Simulation summary

La_Si substitution in the TiN(001)/amorphous SiO2/TiN(001) sandwich containing 1.7 extra O per nm², distance to the outermost electrode plane 2.9 Å, interface 1, neighbours: 1 N, 3 O, sheet density 8.6×10¹³ cm⁻² / DFT-HSE06 (remark: one site in one model; the defect moves or rebonds away from this site) / defect-induced gain in Bader electrons of the electrode: -0.71 / charge state of the La atom by Bader charge partitioning: 2.19 e
reduced-density amorphous InGaZnO4 (ρ = 4.75 g cm⁻³), O vacancy (charge +1; the missing O was bonded to 1 In, 2 Ga and 1 Zn; nearest metals Ga at 1.9 Å, Ga at 2.1 Å, In at 2.3 Å, Zn at 2.5 Å and Ga at 2.9 Å) / DFT-HSE06 (remark: not checked against measurements; a learned potential made the glass) / energy relative to the average of the two neighboring charge states (positive if this form is never stable): 0.68 eV
Cu (111), bare, HfCl4 adsorbed on a full inhibitor layer of benzenethiol (bound by PhSH → C6H5S* + ½ H2; 5.4 per nm²), slab cell with a surface area of 1.48 nm² / rev-vdW-DF2//r2SCAN+rVV10 (remark: not checked against measurements) / molecular adsorption energy (negative if bound): -0.33 eV
Hf on Ga's site near the interface of amorphous HfO2 on amorphous InGaZnO4, 2.9 Å into the amorphous InGaZnO4 from interface 1 / TASK (remark: one site in one model; shallow levels aren't counted) / stable charge state across the a-InGaZnO4 band gap: 1 e
monoclinic HfO2, space group P21/c, with Si on 3.12% and Sn on 3.12% of cation sites, fully relaxed, single Hf30SiSnO64 SQS / DFT-PBEsol / average clamped static dielectric constant: 18.6 / lowest principal static dielectric constant at constant strain: 15.7 / middle principal static relative permittivity at fixed strain: 18.7 / greatest principal value of the static relative permittivity tensor at zero strain change: 21.4
surface reaction BH3_ads → BH2_ads + H_ads on Ir(111) with 7.8 × 10¹⁴ cm⁻² of preadsorbed F, lateral cell area: 1.03 nm² / r2SCAN+rVV10//rev-vdW-DF2 (remark: not checked against measurements) / ΔE of reaction with adsorbates at infinite separation: 0.18 eV
AsH3 on pristine cubic (bixbyite) Y2O3(111), molecular adsorption, coverage 0.52 nm⁻² / ωB97M-V//r2SCAN+rVV10 (remark: not checked against measurements; at best metastable, as a reacted form is lower in r2SCAN+rVV10) / E_ads (negative for stable adsorption): -0.59 eV
ZnO, Ru atom occupying a Zn lattice site, charge +3, spin 1/2, about Cs symmetry, nucleus: O with 1 Ru at 2.01 Å and 3 Zn at 2.06 to 2.08 Å, 2.01 Å from the atom with the most spin / DFT-HSE06 / ¹⁷O principal hyperfine coupling constant (smallest in magnitude): 5.00 MHz / ¹⁷O A-tensor eigenvalue of intermediate magnitude: 5.94 MHz / largest-magnitude principal value of the ¹⁷O hyperfine tensor: -23.0 MHz / core contribution to the ¹⁷O Fermi contact term: 6.40 MHz
HF adsorbed on bare Mo(110), coverage 0.89 per nm², intact / r2SCAN+rVV10 (remark: at best metastable, as a reacted form is lower in r2SCAN+rVV10) / surface distortion energy: 0.03 eV / molecular deformation energy on adsorption: 0.04 eV / E_int between the deformed adsorbate and surface: -0.48 eV / nonlocal vdW term of the adsorption energy: -0.10 eV / change in zero-point energy upon adsorption: 0.01 eV / highest harmonic ν̃ of the adsorbate: 3277 cm⁻¹
WClBr2⁻ + Br dissociation channel of isolated WClBr3⁻ / ωB97M-V//ωB97X-D3(BJ) (remark: not checked against measurements) / ΔE of dissociation at 0 K: 3.52 eV
dehydrated amorphous SiO2 with strained, exposed Si sites and 1.4 free OH/nm², reacted BF3 (split into BF2 (on O) and F (on Si)), surface coverage 0.69 nm⁻² / r2SCAN on r2SCAN+rVV10 geometries (remark: one small patch, and a learned potential made the glass; the surface is metastable, as it has a lower form; other products may be lower) / vacuum-level shift upon adsorption (vs. the adsorbate-free surface): 0.16 eV
isolated slab of 6 cation layers cleaved from bulk α-Al2O3 (corundum, R-3c) along the (11-20) plane, 4.8 × 4.8 × 13.0 Å cell setting, -2% equibiaxial strain, adsorbate-free / r2SCAN+rVV10 (remark: not checked against measurements) / avg. bond length of surface O (CN = 2): 1.72 Å / mean QTAIM charge of surface O with 2 nearest-neighbour cations: -1.62 e / avg. bond length of surface O (CN = 3): 1.87 Å / mean QTAIM charge of surface O with 3 nearest-neighbour cations: -1.66 e
gaseous Ti(C5Me5)(OMe)2, name: dimethoxo(pentamethylcyclopentadienyl)titanium / PBE0-D3(BJ)//ωB97X-D3(BJ) (remark: not checked against measurements; a ground state's spin is unsure; more diffuse functions might bind the anion more; the ion is at best metastable) / EA (adiabatic): -0.17 eV / vertical detachment energy (VDE) of the anion: -0.07 eV
gas-phase reaction GaF3 + H2O → GaF2(OH) + HF / PBE0-D3(BJ) / size of the imaginary frequency along the reaction coordinate at the transition state: 260 cm⁻¹ / breaking O-H bond length in the transition state: 1.393 Å / breaking Ga-F bond length in the transition state: 2.031 Å / transition-state F-H bond length (bond being formed): 1.045 Å / transition-state Ga-O bond length (bond being formed): 1.847 Å
gas-phase reaction AlMe2(NH2) → AlMe2 + NH2 / r2SCAN-D4//PBE0-D3(BJ) (remark: not checked against measurements) / bond dissociation energy at 298 K (as an enthalpy): 434.9 kJ/mol
HBr adsorbate on the mixed molybdenum/nitrogen termination of beta-Mo2N(001) / optB88-vdW//rev-vdW-DF2 (remark: the same calculation in rev-vdW-DF2 missed its lab check; some starts fell apart, so it may be short-lived) / adsorption energy (negative values indicate binding): -0.58 eV
gaseous TaF4(NHMe), name: tetrafluoro(methylamido)tantalum / ωB97X-D3(BJ) / smallest tantalum–fluorine internuclear separation (central atom to ligand): 1.874 Å / center-to-ligand d_max(Ta–F): 1.886 Å / Ta–N distance: 1.943 Å / smallest F–Ta–F bond angle: 91 degrees / widest F–Ta–F angle: 176 degrees / smallest F–Ta–N valence angle: 88 degrees
cubic W (Im-3m, No. 229), [001](110) slip / DFT-r2SCAN (remark: not checked against measurements) / unstable SFE with out-of-plane relaxation only: 3638 mJ/m² / position of the unstable stacking fault as a fraction of the slip vector (normal relaxation only): 0.5 / τ_max (relaxed only along the normal): 35.52 GPa
unsupported 5-cation-layer (101) slab cleaved from ferroelectric o-HfO2 (Pca21), polar axis: c, adsorbates: none / PBEsol on r2SCAN+rVV10 geometries (remark: not checked against measurements; includes the effect of the field from its faces' net charge; it may have no barrier to the lower form; only metastable) / slab energy in excess of the bulk crystal divided by the total area of both surfaces: 2.003 J m-2 / relative energy ΔE referenced to monoclinic P21/c bulk: 970.2 meV per cation
amorphous In-Ga-Zn-O (In:Ga:Zn = 1:1:4), Zn atom (bonded to 5 O at 1.96 to 2.18 Å), quenched, defect-free, sample ID 4 / LAK on r2SCAN geometries (remark: such values missed their lab check; a learned potential made the glass) / nuclear quadrupole coupling constant C_Q of ⁶⁷Zn: -18.7 MHz
amorphous In-Ga-Zn-O (In:Ga:Zn = 3:1:2), In atom (bonded to 5 O at 2.05 to 2.37 Å), quenched, defect-free, sample ID 7 / DFT-r2SCAN (remark: such values missed their lab check, which had only other elements; a learned potential made the glass) / ¹¹⁵In quadrupolar coupling constant C_Q: 234 MHz / EFG asymmetry parameter η: 0.60
one N atom replacing one O atom in amorphous Ga-Zn oxide (Ga:Zn atomic ratio 5:1), O site originally coordinated by three Ga atoms at 1.83, 1.84 and 1.92 Å / DD-PBE0 (remark: a learned potential made the glass; not checked against measurements, and a related check on crystals missed; one site in one model) / (-/+) defect level below the bottom of the conduction band: 2.59 eV / (-/+) defect level above the top of the valence band: 2.09 eV
amorphous In-Ga-Zn-O (In:Ga:Zn = 5:1:6), Zn atom (neighbours O at 1.94, 1.96, 2.01 and 2.03 Å; H at 1.80 Å; nearest metal Zn at 2.85 Å; 1.8 Å from the defect) at interstitial H (charge 0; as H on metal; nearest metals Zn at 1.8 Å, Zn at 1.8 Å, In at 2.1 Å, Zn at 2.9 Å and In at 3.5 Å) / LAK on r2SCAN geometries (remark: a learned potential made the glass; the structure isn't a minimum in HSE06; the isotropic part lacks core polarization; this form is never the stable one in HSE06) / Fermi contact term a_iso for ⁶⁷Zn: -40.0 MHz / principal ⁶⁷Zn hyperfine coupling constant of smallest magnitude: -28.5 MHz / ⁶⁷Zn hyperfine principal value (intermediate in magnitude): -37.2 MHz / zinc-67 principal hyperfine parameter A of largest magnitude: -54.2 MHz
antipolar orthorhombic (Pbca) ZrO2 with Ce on 6.25% of the cation sites, clamped to the polar phase's (001) plane at 0% biaxial strain, in its own lowest orientation, one quasi-random Zr30Ce2O64 cell / r2SCAN+rVV10 / effective coordination of Ce atoms: 6.8 / average bond length of Ce: 2.264 Å / effective coordination of Zr atoms: 6.8 / average bond length of Zr: 2.152 Å / effective coordination of O atoms: 3.4 / average bond length of O: 2.155 Å
amorphous Si44N62H26 (a model of SiN:H at 20 at.% H concentration), reaction Si-H + H2O → Si-OH + H2 of one molecule with one Si-H bond, one typical site, r(Si–H) = 1.47 Å, CN of attacked Si = 1 H + 3 N, CN of leaving H = 1 Si / PBE0-D3(BJ) on r2SCAN+rVV10 geometries (remark: the same calculation in r2SCAN+rVV10 missed its lab check on reaction energies; the glass is a bond-switching model) / final-state energy relative to the free reactant molecule and pristine glass (by-product in the gas phase, negative if exoergic): -0.97 eV
Ru(0001)/β-Si3N4(0001) CSL heterointerface containing S, minimum-energy interstitial site, 1 solute atom/1.58 nm², supercell matching 25:3 surface cells, rotation θ = 30°, ε(Si3N4) = 2.6%, 2.6% / DFT-r2SCAN (remark: not checked against measurements; an idealized interface, with no sites tried inside the Si3N4) / solute segregation energy, referenced to a substitutional site in bulk Ru (negative values favour segregation): -1.57 eV
gas-phase dissociative ionization e⁻ + MoCp2F2 → MoCpF2⁺ + Cp + 2 e⁻ / ωB97M-V//ωB97X-D3(BJ) (remark: not checked against measurements; a ground state's spin is unsure) / reaction threshold energy from thermochemistry at 0 K: 9.58 eV
cuprite (Cu2O), C atom occupying a Cu lattice site / DD-RSH-CAM (remark: this charge state isn't settled) / closest carbon–oxygen distance, charge state +2: 1.30 Å / distance of the C atom from the lattice site, charge +2: 0.80 Å
SiCH3* -> CH3* + Si* on δ-Ni2Si(100) with Ni termination, in the b < a < c setting / rev-vdW-DF2 (remark: not checked against measurements; the surface itself rearranges) / ΔE of reaction with adsorbates at infinite separation: 0.39 eV
cubic Al (Fm-3m, No. 225), freestanding 0.76-nm-diameter nanowire oriented along the [110] direction, 8 atoms per period / PBEsol on rescaled r2SCAN geometries / density of states at the Fermi level: 0.654 states/(eV atom)
one N atom replacing one O atom in amorphous In-Zn oxide (In:Zn atomic ratio 2:1), charge +1, as N bonded to an O, with O bonded to In at 2.23 Å, In at 2.33 Å, In at 2.51 Å, and N bonded to In at 2.18 Å, In at 2.19 Å, In at 2.31 Å / DFT-r2SCAN (remark: a learned potential made the glass) / O–N distance: 1.531 Å / highest harmonic wavenumber of the defect with the host atoms frozen: 742 cm⁻¹ / net Bader charge of that oxygen atom: -0.92 e / net Bader charge of that nitrogen atom: -0.87 e
MgO, N interstitial, q = -1, no scattering by free electrons or holes / r2SCAN + T-matrix and Boltzmann transport (remark: this method missed its lab check on dopants that give free carriers; the defect's scattering is probably a little low; rough, as an atom is too loosely held to be harmonic) / lattice thermal conductivity κ_L (300 K, 1e17 defects/cm³): 53.7 W/mK / phonon thermal conductivity at 300 K and a defect density of 1 × 10¹⁸ cm⁻³: 53.2 W/mK / lattice thermal conductivity κ_l (300 K, 1e19 defects/cm³): 49.9 W/mK / k_ph (300 K, defect conc. 1e20 cm⁻³): 35.1 W/mK / lattice part of the thermal conductivity at 300 K with 1 × 10²¹ defects per cm³: 12.4 W/mK